First-principles data

compound  symmetry  case  method  mean E_surf [J m-2]  mean tensile surface stress τ (in-plane average) [N/m]
Zr3Cu4Si6  I4/mmm  (101) surface plane, outermost layer Si, subsurface Zr and, on the other side, outermost layer Si, subsurface Cu and Zr  r²SCAN  2.03  1.3
Ta2FeB2  P4/mbm  (100) surface plane, outermost layer Fe, subsurface B and, on the other side, outermost layer B, subsurface Ta  r²SCAN  3.51  2.7
ScAgGe  P-62m  (11-21) surface plane, outermost layer AgGe, subsurface Sc and, on the other side, outermost layer 2 Ge, subsurface 2 Sc  r²SCAN  1.25  1.1
Ca3Cu2Al7  R-3m  (0001) surface plane, outermost layer Al, subsurface Ca and, on the other side, outermost layer Ca, subsurface 3 Al  r²SCAN  1.08  1.4
Ca4Ir8As7  P21/m  (001) surface, ending in Ir over As and CaAs and, on the other side, ending in Ca over Ir  r²SCAN  1.02  0.7
Co3Ga  Fm-3m  (100) surface plane, outermost layer 2 Co, subsurface CoGa and, on the other side, outermost layer CoGa, subsurface 2 Co  r²SCAN  2.33  1.8
L12 Ni3Pt  -  (100) surface plane, outermost layer 2 Ni, subsurface NiPt and, on the other side, outermost layer NiPt, subsurface 2 Ni  r²SCAN  2.39  2.2
Ba2LuIrO6  Fm-3m  (111) surface plane, outermost layer Lu, subsurface BaO3 and, on the other side, outermost layer BaO3, subsurface Ir  r²SCAN  1.70  0.9
LaMg2AuGa  I4mm  (101) surface plane, outermost layer La, subsurface Mg and, on the other side, outermost layer Mg, subsurface Ga  r²SCAN  1.13  -0.3
La2Y2Sn2O  I4/mmm  (101) surface, ending in YO over La and, on the other side, ending in La over Sn  r²SCAN  1.07  1.0
LaMnCoSi2  I-4m2  (001) surface plane, outermost layer La, subsurface Si and, on the other side, outermost layer Si, subsurface MnCo  r²SCAN  1.53  0.8
Hf2Au  I4/mmm  (101) surface plane, outermost layer Au, subsurface Hf and, on the other side, outermost layer Hf, subsurface Hf  r²SCAN  2.17  2.0
Zr3Te4  C2/m  (40-1) surface, ending in Te over Zr and Zr and, on the other side, ending in Te over Zr  r²SCAN+rVV10  0.84  0.3
ScMg2Rh  I4/mmm  (001) surface plane, outermost layer Mg, subsurface Sc and, on the other side, outermost layer 2 Mg, subsurface Mg  r²SCAN  0.80  0.9
CoRu3  P-6m2  (10-11) surface, ending in Ru over Ru and Co and, on the other side, ending in Ru over Co  r²SCAN  2.88  1.9
ScRh3Si7  R-3c  (10-11) surface plane, outermost layer RhSi, subsurface Sc and, on the other side, outermost layer Si, subsurface Si, RhSi and Si  r²SCAN  1.64  1.4
TaW7  P4/mmm  (100) surface, ending in TaW3 over 4 W and, on the other side, ending in 4 W over TaW3  r²SCAN  3.47  4.6
YbFe2Ge2  I4/mmm  (101) surface, ending in Yb over Fe and, on the other side, ending in Fe over Ge  r²SCAN  1.47  -0.1
Y2Zn3Ge  Fmmm  (001) surface, ending in ZnGe over 2 Zn and, on the other side, ending in 2 Y over ZnGe  r²SCAN  1.62  0.0
La3Nb2N5Se2  I4/mmm  (103) surface plane, outermost layer N, subsurface Nb (out of NbN), LaN (out of La2N) and NbN and, on the other side, outermost layer La (out of La2N), subsurface N (out of NbN) and Se  r²SCAN  1.26  0.6
NaCuZr2F11  P-1  (010) surface plane, outermost layer CuF2, subsurface F and, on the other side, outermost layer F, subsurface F and Zr  r²SCAN  0.54  0.0
C12H24Br2FeN24O6  P-1  (101) surface plane, outermost layer H, subsurface HBr (out of HNBr), C, CH, 2 N (out of HN2), 3 N (out of 4 N) and N and, on the other side, outermost layer N (out of 4 N), subsurface H (out of HN2), C, N (out of HNBr) and H  r²SCAN+rVV10  0.33  0.3
Cs5Cd2Tl11  Amm2  (011) surface plane, outermost layer Cs, subsurface Cs and Tl and, on the other side, outermost layer Cs, subsurface Tl  r²SCAN  0.19  0.3
CuAlTeS  Cc  (11-1) surface plane, outermost layer Cu, subsurface S and, on the other side, outermost layer Te, subsurface Al, Te and Al  r²SCAN  0.46  0.0
TeSe  P1  (011) surface plane, outermost layer half a plane of Te, subsurface Se  r²SCAN+rVV10  0.27  0.4
Ba2AgAu3Zn4  P-4m2  (100) surface, ending in BaAu2Zn2 over BaAgAuZn2 and, on the other side, ending in BaAgAuZn2 over BaAu2Zn2  r²SCAN  0.73  0.2
Ta3Zn2N  P4132  (100) surface plane, outermost layer TaN, subsurface Zn and, on the other side, outermost layer Zn, subsurface Ta  r²SCAN  2.84  2.3
Ta6MoPt  I4/mmm  (101) surface plane, outermost layer Pt, subsurface Ta and, on the other side, outermost layer Ta, subsurface Ta, Ta and Mo  r²SCAN  3.04  3.3
filled skutterudite LaFe4Sb12  -  (110) surface plane, outermost layer half a plane of Sb, subsurface Fe2Sb2 and, on the other side, outermost layer half a plane of Sb, subsurface Sb  r²SCAN  0.84  0.0
ScZn2  P63/mmc  (0001) surface, ending in half a plane of Sc over Zn and, on the other side, ending in half a plane of Sc over 3 Zn  r²SCAN  1.53  1.7
Ca3Al2Si2  Immm  (011) surface plane, outermost layer Ca, subsurface Si and, on the other side, outermost layer Ca, subsurface Ca and Si  r²SCAN  0.99  0.2
PdGa5  I4/mcm  (110) surface plane, outermost layer Ga, subsurface PdGa and, on the other side, outermost layer 2 Ga, subsurface Ga  r²SCAN  0.70  1.6